Calculated properties

We ran optB88-vdW on Ir1 Lu1 (P6₃/mmc) and found that its elastic tensor component C13 is 116.8 GPa, its elastic tensor component C33 is 211.2 GPa, its elastic tensor component C44 is 53.68 GPa, its Hill-averaged Poisson ratio is 0.347, its v_L (polycrystal) is 3.585 km s⁻¹ and its polycrystalline shear wave velocity is 1.736 km s⁻¹.

When Ba1 Sr2 Zn1 (P4/mmm) is calculated with hybrid DFT (HSE06), the elastic tensor component C13 is 8.01 GPa, the elastic tensor component C33 is 26.65 GPa, the elastic tensor component C44 is 8.42 GPa, the Hill-averaged Poisson ratio is 0.226, the v_L (polycrystal) is 2.730 km s⁻¹ and the polycrystalline shear wave velocity is 1.624 km s⁻¹.